DFT results

| Formula | Theory | Spin moment of lutetium [Bohr magnetons] |
|---|---|---|
| hexagonal close-packed lutetium | r2SCAN+D4 | 0.32 |